First-principles data

With mBEEF, we obtain for a thin (101̄0)-oriented layer of Ca-Rh-Zn compound Ca₂RhZn₃ (about 9 Å thick (on the ordered crystal's own axes)) an average DOS within approximately ±0.2 eV of the Fermi level of 0.520 states/eV per atom.